Simulation summary

The reaction Si2H6(g) → SiH3* + SiH3* (dissociative adsorption; the two halves go to facing atoms of two dimer rows) at whichever two nearby dimer atoms give the lowest path (bare Si and bare Si) on clean Si(001)-2×1, strained by −3.0% in its plane (2.22 nm² cell) was studied in rev-vdW-DF2//r2SCAN+rVV10 (remark: r2SCAN+rVV10 missed its lab check on barriers; a state with two lone dangling bonds may have a lower, spin-polarized form), where its activation barrier (from the adsorbed state) equals 0.54 eV, its transition-state energy (relative to the separated reactants) equals -0.06 eV, its reverse barrier equals 1.58 eV and its overall barrier (largest rise from any state to a later one) equals 0.54 eV.